At the rVV10 level, zirconium incorporated on the hafnium sublattice in tetragonal CuFeGa2Hf2Ir2 [P-4m2, #115] (25% Zr) (remark: doubtful: the cells may differ in a second way, such as a distortion that only some of them made, so their differences needn't come from the stated change) shows a total magnetic moment per cell of 0.872 μ_B and a largest local magnetic moment (spin contribution) of 0.599 μ_B.

At the hybrid DFT (HSE06) level, calcium incorporated on the strontium sublattice (next to 7 Zn) in orthorhombic MgSr4Zn3 [Pmm2, #25] (1 in 16) shows an average DOS within approximately ±0.4 eV of the Fermi level of 0.753 states/eV per atom.

At the vdW-DF-C09 level, triclinic ClI7Mo2O2 [P1, #1] shows an E_form of -1.14 eV atom⁻¹.

At the r2SCAN+D3(BJ)+SOC level, selenium incorporated on the sulfur sublattice (site 3 of 6) in trigonal S3Sn2Te [P3m1, #156] (1 in 18) shows an average DOS within approximately ±0.4 eV of the Fermi level of 0.201 states/eV per atom.

According to vdW-DF3-opt1, a (101)-oriented surface of tetragonal In4Sc4Y5 [I4/m, #87] (4.4 Å film) has a work function Φ of 2.90 eV.

At the PBEsol+DMFT level, rhombohedral InMn2Pd4Sn [R-3m, #166] shows a long-time d-shell moment in the paramagnet (maximum over sites) of 3.937 μ_B and a maximum instantaneous local moment of a d shell of 4.021 μ_B.

According to r2SCAN+D4, the (10-11) surface of Ag7In6 [R-3m] (9.6 Å film) has a surface energy of 0.75 J/m^2.

At the MACE-MPA-0 (machine-learned potential) level, Ir2CoNiRh2Al8 [Imm2] shows a polycrystalline transverse sound velocity of 3.322 km s⁻¹ and an elastic Debye temperature θD of 452.1 K.